First-principles data

When the reaction SiH3* → SiH3(g) (desorption of a radical) at a surface C atom at a step's edge on 4H-polytype SiC, (0001) surface with bilayer steps, remaining dangling bonds terminated by H (next to an H-covered C atom, in-plane cell area 2.62 nm²) is calculated with ωB97M-V//r2SCAN+rVV10 (remark: not checked against measurements), the desorption reaction energy is 3.79 eV.
When the reaction CH3* → CH3(g) (desorption of a radical) at a surface In atom on H/InN(0001), with the reaction site excluded from the H coverage (H on 3 of every 4 surface atoms, including a neighbouring In, 1.30 nm² slab cell) is calculated with r2SCAN+rVV10 (remark: not checked against measurements), the desorption reaction energy is 2.20 eV.
When the reaction C2H5* → C2H5(g) (desorption of a radical) at a surface Ga atom at the trench's edge on otherwise clean GaAs(001)-β2(2×4) (a neighbouring As bears nothing, 2.55 nm² cell) is calculated with HSE06-D3(BJ)//r2SCAN+rVV10 (remark: not checked against measurements), the desorption reaction energy is 1.56 eV.
When the reaction Cl* → Cl(g) (desorption of a radical) at a surface Ga atom on H/GaN(0001), with the reaction site excluded from the H coverage (H on 3 of every 4 surface atoms, including a neighbouring Ga, 1.05 nm² slab cell) is calculated with HSE06-D3(BJ)//r2SCAN+rVV10 (remark: not checked against measurements), the desorption reaction energy is 4.76 eV.